First-principles data

Compound & Space group & System & Method & Result \\
\hline
Ga2BiSb & I-42d & - & Boltzmann equation in r2SCAN+rVV10 & relative coherence contribution to the lattice thermal conductivity at 300 K (BTE, r2SCAN) 0.69 %; ⟨Γ/ω⟩ (phonon BTE, r2SCAN, 300 K) 0.42 % \\
MoTa$_2$SeS$_5$ & Cm & - & the Boltzmann equation for a metal (on r2SCAN's electron-phonon coupling, with PBEsol's spin-orbit correction) & electron mean free path λ at 300 K (r2SCAN, with any SOC correction) 1.1 nm; intrinsic (phonon-limited) resistivity ρ$_e$-ph at T = 300 K (r²SCAN plus SOC correction, if any) 234.59 μΩ cm; 300 K resistivity of 8-nm-wide square nanowires from r2SCAN, corrected for spin-orbit interaction where applicable 168.0 μΩ cm; Drude relaxation time at 300 K (r2SCAN, with any spin-orbit correction) 3.1 fs; resistivity anisotropy ρ$_{max}$/ρ$_{min}$ 96.74; phonon-limited resistivity along the most conductive direction at 300 K 156.49 μΩ cm \\
defect chalcopyrite In$_2$ZnTe$_4$ & - & temperature: 600, bands: hse06, carriers: holes, doping: 19 & strained cells' stresses (r2SCAN) & longitudinal elastic modulus (AMSET input) 51 GPa \\
Ce2ThS3 & P-3m1 & - & r2SCAN meta-GGA & total magnetic moment per atom 0.0 μB per atom \\
calcium-ferrite-type Ga$_2$CaO$_4$(101) & - & - & r2SCAN+rVV10 & surface formation energy 1.6 J/m^2 \\
CuAlTeSe & Cc & - & r2SCAN meta-GGA & rigidity modulus 29 GPa; E-modulus 76 GPa \\
GaMg$_2$AgSe$_4$ & I-42m & - & r2SCAN meta-GGA & total magnetic moment per atom 0.0 μB per atom \\
GaLaTe$_2$ & P2$_1$/m & - & HSE06 hybrid DFT & atomic volume 30 A^3/atom \\